PbMgLa2 [Fm-3m] / DFT-PBEsol / Poisson's ratio (Voigt–Reuss–Hill average) 0.331
MnRb2Br2Cl2 [Cmm2], 2 + 2 superlattice / DFT-PBEsol (remark: not the ground state) / Poisson's ratio (Voigt–Reuss–Hill average) 0.313 / polycrystalline longitudinal sound velocity 2.989 km/s / polycrystalline transverse sound velocity 1.558 km/s / Debye characteristic temperature from elastic data 165.3 K
V4TaZr [Pmma], 2 + 2 superlattice / DFT-HSE06 / Poisson's ratio (Voigt–Reuss–Hill average) 0.393 / polycrystalline longitudinal sound velocity 5.216 km/s / polycrystalline transverse sound velocity 2.194 km/s / Debye characteristic temperature from elastic data 295.9 K
Y3ZnN [Pm-3m] / PET-MAD-S 1.6 (machine-learned potential) / Poisson's ratio (Voigt–Reuss–Hill average) 0.218 / polycrystalline longitudinal sound velocity 5.286 km/s / polycrystalline transverse sound velocity 3.175 km/s / Debye characteristic temperature from elastic data 375.1 K
rock-salt ZrC [Fm-3m] / rev-vdW-DF2 / Poisson's ratio (Voigt–Reuss–Hill average) 0.210 / polycrystalline longitudinal sound velocity 8.318 km/s / polycrystalline transverse sound velocity 5.039 km/s / Debye characteristic temperature from elastic data 707.2 K; vs experiment: Poisson's ratio 0.19 (cubic), longitudinal speed of sound 8.24 km/s (298 K), Debye temperature 700 K (from elastic constants, per gram-atom of alloy)
Cr2Ti [Fd-3m] / DFT-HSE06 / Poisson's ratio (Voigt–Reuss–Hill average) 0.338 / polycrystalline longitudinal sound velocity 7.264 km/s / polycrystalline transverse sound velocity 3.591 km/s / Debye characteristic temperature from elastic data 510.8 K
Ba3GeO [Pm-3m] / SevenNet-l3i5 (machine-learned potential) / Poisson's ratio (Voigt–Reuss–Hill average) 0.318 / polycrystalline longitudinal sound velocity 3.400 km/s / polycrystalline transverse sound velocity 1.757 km/s / Debye characteristic temperature from elastic data 183.2 K
KFeO3 [Pm-3m] / CHGNet 0.3.0 (machine-learned potential) / Poisson's ratio (Voigt–Reuss–Hill average) 0.291 / polycrystalline longitudinal sound velocity 7.071 km/s / polycrystalline transverse sound velocity 3.841 km/s / Debye characteristic temperature from elastic data 554.5 K
LiPd4In [F-43m] / PET-MAD-S 1.6 (machine-learned potential) / Poisson's ratio (Voigt–Reuss–Hill average) 0.344 / polycrystalline longitudinal sound velocity 4.332 km/s / polycrystalline transverse sound velocity 2.114 km/s / Debye characteristic temperature from elastic data 275.5 K